When Ca on Ga's site in β-Ga2O3 (space group C2/m) (in its lowest form at each charge) is calculated with HSEsol (remark: not checked against measurements), the lowest principal value of the elastic dipole tensor for q = -1, EF = E_VBM (positive = expansive) is 13.0 eV, the median eigenvalue of Pij for q = -1 and EF = Ev (positive = lattice expansion) is 13.8 eV and the largest principal value of the elastic dipole tensor in charge state -1 with the Fermi level at the VBM (positive for lattice expansion) is 16.7 eV. When the reaction O-H* + MoCp2H2 → O-MoH(C5H5)2* + H2 (MoCp2H2 = bis(cyclopentadienyl)dihydridomolybdenum) on amorphous SiO2 with 4.1 OH per nm² (1.45 nm² cell) is calculated with rev-vdW-DF2//r2SCAN+rVV10 (remark: r2SCAN+rVV10 missed its lab check on barriers; a higher saddle may lie on the way; one patch of a glass that a learned potential made; the adsorbed and transition states count from slightly different forms of the surface; the reference surface relaxed to a lower form; the slab has a lower form; the surface rearranged as it relaxed), the activation barrier from the adsorbed state is 1.37 eV. When GaN:B (8.33 cat%), layered hexagonal structure with the layers fixed flat (on a wurtzite-phase (0001) template at +2% epitaxial strain, single quasirandom Ga44B4N48 supercell) is calculated with r2SCAN+rVV10, the average Bader charge per Ga atom is 1.69 e, the average Bader charge per B atom is 2.27 e and the average Bader charge per N atom is -1.74 e. When a Zn atom (bonded to 4 O at 1.93 to 2.04 Å) in a-InGaZnO (In:Ga:Zn = 1:1:2) (quenched sample no. 6, free of defects) is calculated with HSE06 on r2SCAN geometries (remark: such values missed their lab check; a learned potential made the glass), the C_Q(⁶⁷Zn) is 14.5 MHz. When an isolated pair of neutral Cs atoms (lowest electronic state found, relative to the separate atoms) is calculated with scalar-relativistic r2SCAN (remark: not checked against measurements), the interaction potential at an internuclear distance of 0.8 Å is 825.5 eV, the interaction potential at an internuclear distance of 0.9 Å is 539.0 eV, the interaction potential at an internuclear distance of 1 Å is 361.6 eV, the interaction potential at an internuclear distance of 1.1 Å is 251.9 eV, the interaction potential at an internuclear distance of 1.2 Å is 180.7 eV and the interaction potential at an internuclear distance of 1.3 Å is 132.2 eV. When the gas-phase reaction MoH2Cp2 + C6H5OH → MoH(OC6H5)Cp2 + H2 (second reactant: a molecular model of a phenolic hydroxyl; surface modeled: an oxidised carbon mask, or a resist) is calculated with r2SCAN-D4//ωB97X-D3(BJ) (remark: not checked against measurements), the enthalpic barrier at 298 K from infinitely separated reactants along the singlet reaction path is 151.1 kJ/mol. We ran LAK on r2SCAN geometries on a Ga atom (bonded to 4 O; 3.30 Å from the defect) at interstitial H (charge -1; as a hydroxyl; nearest metals In at 2.7 Å, In at 2.7 Å, In at 2.7 Å, Ga at 2.8 Å and In at 3.2 Å) in indium gallium oxide (amorphous, 3 In per 1 Ga) (remark: such values missed their lab check; a learned potential made the glass; metals trap two of the electrons, and in HSE06 such forms are almost never as stable as charge +1; includes a lasting rearrangement of the glass) and found that its ⁷¹Ga quadrupole coupling C_Q (eQV_zz/h) is 15.6 MHz. When solid Ga(C14H26N3)(Et)2 (C14H26N3 has SMILES CC(C)(C)NCc1ccc(CNC(C)(C)C)[n-]1) (molecular crystal, space group P21/c, 4 formula units per primitive cell, hypothetical packing copied from the Al analogue) is calculated with rev-vdW-DF2 (remark: this method missed its lab check on differences between like compounds; the molecule's bonding changes as it leaves the crystal; this functional's sublimation energies depend on the pseudopotentials), the sublimation energy excluding zero-point and thermal contributions is 150.7 kJ/mol, the heat of sublimation at 298 K (approximated as static energy − 2RT) is 145.7 kJ/mol, the intermolecular cohesive energy (molecules fixed in their crystal conformation) is 162.5 kJ/mol and the energy change upon gas-phase geometry optimization of a molecule extracted from the crystal is -11.9 kJ/mol.